Simulation summary

At the DFT (r2SCAN) level, SrBi2Cr2O7 (space group C2) shows a maximum atom-resolved spin moment of 2.800 Bohr magnetons.

At the DFT-PBE level, Tl2AuNiBi2 (space group Pna2_1) shows a maximum atom-resolved spin moment of 0.000 Bohr magnetons.

According to DFT-PBE, Cu2AgF3 (space group P-3m1) has a maximum atom-resolved spin moment of 0.000 Bohr magnetons.

According to PW91, NaCrSe2 (space group R-3m) (+1% biaxial strain in the (0001) plane) has a maximum atom-resolved spin moment of 3.308 Bohr magnetons, a total energy per atom referenced to zero strain of 1.456 meV per atom and a mean in-plane stress (negative in compression) of 1.071 GPa. As measured, unstrained NaCrSe2 (R-3m) has an ordered moment of 2.3 μB (for Cr, neutron diffraction).

At the PBE+U level, Cu2Mn5Si4O14 (space group P-1) shows a maximum atom-resolved spin moment of 4.610 Bohr magnetons.

According to PBE+U, CaFe3Ru4O12 (space group Im-3) has a maximum atom-resolved spin moment of 3.620 Bohr magnetons.

At the DFT (r2SCAN) level, K3MnCo2F9 (space group P6_3/mmc) shows a maximum atom-resolved spin moment of 4.630 Bohr magnetons.

At the DFT-PBE level, Mn3Co6Ga2Ge (space group P-3m1) shows a maximum atom-resolved spin moment of 2.845 Bohr magnetons.